Computed values

At the r2SCAN+rVV10 level, Cl6 Pu1 Rb1 Tl1 [P-31c, No. 163] shows a cell volume per atom of 33.5 Å³ per atom.